Calculated properties

HfPdAgGa [F-43m]
functional: LAK
atomic volume: 17.7 Å³/atom